* Au$_3$RhCa$_4$ (space group R$\bar{3}$m, #166), (10$\bar{1}$0) slab, 7.2 Å thick film: r2SCAN+D3(BJ)+SOC workfunction 2.88 eV
* Ag$_5$Pt$_7$ (space group C2/m, #12), (001) slab, 13.7 Å thick film: DFT-PBEsol workfunction 5.45 eV
* Ga$_2$Zn$_2$LaCa$_2$ (space group R$\bar{3}$m, #166), (11$\bar{2}$0) slab, 4.4 Å thick film: hybrid DFT (HSE06) workfunction 3.05 eV
* Cu$_2$AuLa, (11-20) film, slab thickness of about 9 Å, indexed in the ordered cell, Au atoms nearest the surface replaced with Pt: DFT-PBEsol workfunction 3.69 eV